Formula & Space group & Method & Result \\
\hline
(33-1) Zn2MgTe3 surface & #9 & r2SCAN+rVV10 & γ_surf 0.44 J/m2 \\
Hf3SiC & Cmcm & r2SCAN & computed VBM–CBM gap 0.00 eV \\